DFT results

With PBEsol on HSE06 geometries, we obtain for the Sr-W pair (Sr_Hf–W_Hf) in monoclinic HfO₂ (charge +1, spin 1/2, about C1 symmetry, nucleus: Hf with 7 O at 2.04 to 2.27 Å, 3.89 Å from the atom with the most spin) (remark: this charge is never the stable one) a net spin on the atom (in its Voronoi cell) of 0.007 electrons. With DFT-HSE06, we obtain for the Be-Cl pair (Be_Si–Cl_C) in 4H-SiC (4H polytype, charge 0, spin 1/2, on the hexagonal site of C and the quasi-cubic site of Si, about C1 symmetry, nucleus: Si with 4 C at 1.88 to 1.89 Å and 1 Si at 2.63 Å, 2.63 Å from the atom with the most spin) a net spin on the atom (in its Voronoi cell) of 0.058 electrons, a net s spin on the atom (in its PAW sphere) of 0.004 electrons, a net p spin on the atom (in its PAW sphere) of 0.003 electrons and a net d spin on the atom (in its PAW sphere) of 0.014 electrons. Calculations on the Ga-Ti pair (Ga_Hf–Ti_Hf) in ordered Hf₀.₅Zr₀.₅O₂ (Pc) (polar orthorhombic phase, Hf and Zr in alternate (001) planes, charge 0, spin 1/2, about C1 symmetry, nucleus: Ti with 7 O at 1.85 to 2.38 Å, part of the defect, 1.85 Å from the atom with the most spin) with PBEsol on HSE06 geometries (remark: a lower, rearranged state exists) yield a net spin on the atom (in its Voronoi cell) of -0.018 electrons.